C11H13NO (P21) was studied in r2SCAN+rVV10, where its shortest H–N bond length equals 1.01 Å, its shortest C–H bond length equals 1.08 Å, its shortest C–O bond length equals 1.25 Å and its minimum C–C interatomic distance equals 1.39 Å. Within r2SCAN+U+rVV10, Cl₈Co₂CsCu (R3̄) is found to have a shortest Co–Cl bond length of 2.21 Å, a shortest Cu–Cl bond length of 2.36 Å and a shortest Cs–Cl bond length of 3.57 Å. Within DFT-r2SCAN, Ca2Bi2O2Se3 (C2/m) is found to have a shortest Bi–O bond length of 2.11 Å, a shortest Ca–O bond length of 2.32 Å and a shortest Bi–Se bond length of 2.87 Å. Co₃Sc (P6₃/mmc) was studied in DFT-r2SCAN, where its minimum Co–Co interatomic distance equals 2.41 Å and its shortest Sc–Co bond length equals 2.78 Å.